DFT results

We ran PBEsol on r2SCAN geometries on the recoil ejection of Cl from the surface of initially bare TiN(100), then modified (added Cl: 8.4 per nm²) (kick along the outward normal to the Cl atom, which has 1 Cl-Ti bond to the surface and is outermost, 0.71 nm² cell at 0 K) (remark: not checked against measurements) and found that its frozen-geometry removal energy E_rem of neutral Cl is 3.75 eV.
When the recoil ejection of F from the surface of Si0.5Ge0.5(100)-(2×1), with one H on each dimer atom, then modified (H replaced by F: 1.6 per nm²) (kick along the outward normal to the F atom, which has 1 F-Si bond to the surface and is outermost, 1.22 nm² cell at 0 K) is calculated with RPBE on r2SCAN geometries (remark: not checked against measurements), the frozen-geometry removal energy E_rem of neutral F is 5.61 eV.
When the recoil ejection of Cl from the surface of (111)-oriented Si slab with each top Si atom singly terminated by Cl (kick 25° from the outward normal at a random open azimuth to the Cl atom, which has 1 Cl-Si bond to the surface and is outermost, 1.15 nm² cell at 0 K) is calculated with DFT (r2SCAN) (remark: this method missed its lab check on differences between elements' cohesive energies), the frozen-geometry removal energy E_rem of neutral Cl is 4.02 eV.
When the recoil ejection of O(CH3) from the surface of α-cristobalite SiO2(101) with 4.9 OCH3 per nm² (kick along the outward normal to the group O(CH3) as a whole, which has 1 O-Si bond to the surface and whose O lies 1.83 Å below the highest atom, 1.63 nm² cell at 0 K) is calculated with RPBE on r2SCAN geometries (remark: not checked against measurements), the energy to remove a neutral O(CH3) fragment to infinity without any relaxation is 4.85 eV.